When Pt(Al) in wurtzite aluminium nitride (P63mc, No. 186) (charge +1, 2 unpaired electrons, no free-carrier scattering, 1e20 defects/cm³, averaged over directions) is calculated with PBEsol (partly with r²SCAN force constants) + T-matrix and Boltzmann transport (remark: the same calculation in r2SCAN missed its lab check on dopants that give free carriers; the defect's scattering is probably a little low; leaves out scattering by the defect's spin or reorientation), the lattice contribution to the thermal conductivity at 200 K is 115 W/(m·K), the lattice contribution to the thermal conductivity at 400 K is 81.9 W/(m·K) and the lattice contribution to the thermal conductivity at 600 K is 62.3 W/(m·K).
We ran harmonic transition-state theory on optB88-vdW//rev-vdW-DF2 on dissociation of the RhO(1,3-cyclohexadiene) adsorbate into Rh(1,3-cyclohexadiene)* and O* on Rh(211) (chd: 1,3-cyclohexadiene) (remark: the same calculation in rev-vdW-DF2 missed its lab check on barriers; an adsorbate's ring lies on the surface, and has nearly left its metal) and found that its log10(kf/s⁻¹) at 200 °C is 11.5, its log10(kf/s⁻¹) at 300 °C is 11.7 and its log10(kf/s⁻¹) at 400 °C is 11.9.
When CH3OH* → CH2OH* + H* on Si-terminated ZrSi2(021) (c < a < b) is calculated with optB88-vdW//rev-vdW-DF2 (remark: not checked against measurements), the energy of reaction with all species adsorbed separately is -0.64 eV.
We ran r²SCAN on O on P's site next to P on In's site in zinc-blende InP (F-43m) (charge +3, C3v symmetry, atom: the defect's P, with 1 O and 3 P as neighbours) and found that its largest eigenvalue of the on-site force-constant matrix (all other atoms held fixed) is 51.3 eV/Å², its self-force constant along the middle principal axis with the rest of the lattice frozen is 13.7 eV/Å² and its on-site force constant along the softest direction (all other atoms fixed) is 13.7 eV/Å².
We ran r²SCAN on r²SCAN+rVV10 geometries on the adsorbed product of the step O-H* + CoCp(CO)2 → O-Co(CO)2* + CpH on hydroxylated α-Al2O3(0001), with 15.3 bridging OH per nm² (coverage 0.73 per nm²) (remark: the product may have lower forms) and found that its vacuum level (VL) shift due to the adsorbate, referenced to the adsorbate-free surface is 0.89 eV.
When a Ge dangling bond back-bonded to three Ge atoms near the HfO2/Ge(001) interface (0.6 Å into the Ge from interface 1, the upper (001) face of Ge against HfO2, total charge 0, reaction: Ge-H → H in one of that atom's back bonds) is calculated with r²SCAN + transition-state theory with a kT/h prefactor (remark: one path at one site in one model; the bonds that change differ from those named; the reactants have a lower arrangement; not checked against measurements), the log10 kf (kf in s⁻¹, ZPE-corrected) at 125 °C is 9.7 and the log10 kf (kf in s⁻¹, ZPE-corrected) at 400 °C is 11.3.
When the band of the O-H stretch of OH bonded to Hf (the highest in wavenumber of 3 such; one mode per cell) at the reacting site before the step Hf-O-H* + GaMe3 → Hf-O-GaMe2* + CH4 (earlier: HfCl4 binds at O-H and loses Cl as HCl, then H2O replaces the grafted group's Cl with OH, releasing HCl (three times)) on α-cristobalite SiO2(101) surface with 4.9 single silanol groups per nm² (1.6 nm² cell) is calculated with rev-vdW-DF2, the ⟨d⟩ of the stretching bonds is 0.964 Å.
We ran r²SCAN with HSE06 band edges on Sn(Ti) in anatase (titania) (remark: a further charge may be stable) and found that its most positive stable charge is 1 e.
We ran PBEsol on HSE06 geometries on Zr(Mg) in magnesia (Fm-3m, No. 225) (charge +1, spin 1/2, about D4h symmetry, nucleus: Zr with 6 O at 2.10 to 2.18 Å, part of the defect and with the most spin) (remark: hardly checked against measurements for such a metal; the orbital term is left out, and may be large; the isotropic part lacks core polarization) and found that its ⁹¹Zr dipolar hyperfine term T (A∥ = a_iso + 2T) is 25.2 MHz.
When a single P adatom on Ir(111) is calculated with transition-state theory on RPBE with r²SCAN+rVV10's prefactor (remark: the same calculation in r2SCAN+rVV10 missed its lab check on barriers), the Γ_hop per path in the easiest direction at 25 °C is 19000 s⁻¹, the Γ_hop per path in the easiest direction at 100 °C is 980000 s⁻¹ and the Γ_hop per path in the easiest direction at 400 °C is 1e+09 s⁻¹.
We ran ωB97M-V//ωB97X-D3(BJ) on Rh(hfac)(CO)2 + HI → RhH(hfac)I(CO)2 (gas phase, oxidative addition) (hfac: hexafluoroacetylacetonate) (remark: this method missed its lab check on transition metals' reaction enthalpies) and found that its reaction enthalpy ΔHr (298 K) is -16.7 kJ/mol, its Gibbs free energy of the products relative to the reactants at 100 °C and 1 bar is 38.8 kJ/mol, its Gibbs free energy of the products relative to the reactants at 200 °C and 1 bar is 54.2 kJ/mol, its Gibbs free energy of the products relative to the reactants at 300 °C and 1 bar is 69.7 kJ/mol and its Gibbs free energy of the products relative to the reactants at 400 °C and 1 bar is 85.1 kJ/mol.
We ran r²SCAN ΔSCF on HSE06 geometries on an added Cl atom (bonded to 1 Si at 2.07 Å; 4.3 Å into the amorphous Si4O5N2 from the interface) at a Si dangling bond (backed by two N and one O) with added Cl (charge 0; 4.2 Å into the amorphous Si4O5N2 from the interface) in a stack of Si4O5N2 on Si(001) (remark: atoms' shifts narrowly missed their lab check; one small model of the interface) and found that its Cl 2p3/2 BE (vs. Si VBM, calibrated to one measured peak) is 199.17 eV.
We ran DFT-LDA on zinc blende AlN co-doped with 4.17% Li and 4.17% Ta on the cation sites (stress-free, one quasi-random Al44Li2Ta2N48 cell) (remark: not checked against measurements) and found that its ΔE relative to wurtzite is 83.9 meV per formula unit.
We ran RPBE ΔSCF on r²SCAN+rVV10 geometries on a Si atom (bonded to 3 O and C) of intact adsorbed (3-aminopropyl)triethoxysilane on 1 ML H(fcc)/Ru(0001) (coverage 0.63 per nm²) (remark: its lab check passed, but had no case like this; at best metastable, as a reacted form is lower; the hole is probably overscreened in this small cell) and found that its BE(Si 2p3/2) relative to the Fermi edge with single-line experimental calibration is 101.88 eV.
When Hg(Ge) in argutite (germanium oxide) (charge -1, spin 1/2, about D2h symmetry, nucleus: Ge with 6 O at 1.83 to 1.94 Å, 2.93 Å from the atom with the most spin, mean of 2 alike) is calculated with r²SCAN on HSE06 geometries, the ⁷³Ge quadrupolar coupling constant is -28.6 MHz and the integrated spin magnetization in the atom's Voronoi volume is -0.002 electrons.
We ran r²SCAN on HSE06 geometries on Ca(Hf)–V(O) in monoclinic hafnium dioxide (P21/c, No. 14) (charge +1, spin 1/2, on the O site with 3 Hf at a mean 2.08 Å, about C1 symmetry, nucleus: Ca with 6 O at 2.20 to 2.32 Å, part of the defect, 2.26 Å from the atom with the most spin) (remark: this charge is never the stable one; the isotropic part lacks core polarization) and found that its isotropic hyperfine coupling constant a_iso of ⁴³Ca is 2.62 MHz and its anisotropic ⁴³Ca hyperfine constant b (A∥ = a + 2b) is -0.62 MHz.
When the etch step (*N)2(*NH)SiH + HF(g) → (*N)2SiHF···*NH2 (HF adding across the Si-N back bond (to *NH)) on β-Si3N4(0001) with surface group densities of 6.0 nm⁻² for NH2 and 6.0 nm⁻² for NH (1.50 nm² cell) is calculated with RPBE//r²SCAN+rVV10 (remark: not checked against measurements), the E_ads = E(surface + reactant) − E(surface) − E(reactant) is -0.42 eV.
We ran DFT-LDA on a 6-layer stack of BN in Ab Bc Ca Bc Ca Ab stacking (sites lettered from the bottom, anions in capitals) (remark: not checked against measurements; the LDA lacks long-range dispersion) and found that its interlayer adhesion energy per interface is 10.28 meV/Å².
When Nb solute in dipalladium silicide (P-62m, No. 189) (rich limits set by the pure elements or spontaneous vacancies, ignoring other compounds) is calculated with r²SCAN (remark: not checked against measurements; a lower, disordered structure isn't counted; this route is in doubt), the Q_int (equilibrium, Pd-rich, from the most stable site) is 3.71 eV and the Q_int (equilibrium, Si-rich, from the most stable site) is 3.81 eV.
When ordered W-for-Ti substitution (1 per 8 Ti sites) in titanium mononitride (Fm-3m, No. 225) (neutral Ti7WN8 cell of symmetry Fm-3m, in tension along [100], other stresses relaxed) is calculated with GGA-PBEsol, the true stress σ at a tensile strain of 1% is 6.07 GPa, the true stress σ at a tensile strain of 2.5% is 13.8 GPa, the true stress σ at a tensile strain of 5% is 23.7 GPa, the true stress σ at a tensile strain of 7.5% is 30.2 GPa, the true stress σ at a tensile strain of 10% is 33.7 GPa and the true stress σ at a tensile strain of 12.5% is 35.2 GPa.
We ran r²SCAN on an O atom (bonded to 4 Zn; 3.70 Å from the defect) at interstitial H (charge +1; as a hydroxyl; nearest metals Zn at 2.3 Å, Zn at 2.4 Å, Zn at 2.4 Å, Ga at 2.6 Å and Zn at 3.1 Å) in amorphous Ga-Zn mixed oxide with a molar Ga-to-Zn ratio of 1:5 (remark: not checked against measurements; a learned potential made the glass; includes a lasting rearrangement of the glass; without the cell's charged background, about 0.2 eV higher per unit of positive charge; with the core hole its sign may differ) and found that its initial-state chemical shift of the O 1s binding energy from its mean in the defect-free film is -0.20 eV and its initial-state ΔBE(O 1s) vs. the same atom without the defect is 0.15 eV.
When the reaction O-H* + TiCl4 → O-TiCl3* + HCl (first ligand exchange) on hydroxyl-covered (0001) face of hexagonal La2O3 with an areal density of 10.0 OH nm⁻² (1.20 nm² cell) is calculated with r²SCAN+rVV10 (remark: the saddle covers only part of the step), the QTAIM (Bader) charge of the reacting Ti atom at the transition state is 2.08 e and the QTAIM (Bader) charge of the reacting Cl atom at the transition state is -0.76 e.
When the sublimation 1/3 Ag3(C5HF6N2)3(s) → AgC5F6HN2(g) (C5HF6N2 has SMILES FC(F)(F)c1cc(C(F)(F)F)[n-]n1) (molecular crystal, space group P-1, 2 formula units per primitive cell, an ordered model of a disordered crystal) is calculated with rev-vdW-DF2 (remark: this method missed its lab check on differences between like compounds; this functional's sublimation energies depend on the pseudopotentials), the sublimation energy excluding zero-point and thermal contributions is 252.1 kJ/mol and the enthalpy of sublimation at 298 K is 244.5 kJ/mol.
When Ga(Ti) in cubic strontium titanium oxide (Pm-3m, No. 221) is calculated with HSE (remark: not checked against measurements), the most positive stable charge is 1 e and the lowest thermodynamically stable charge state is -1 e.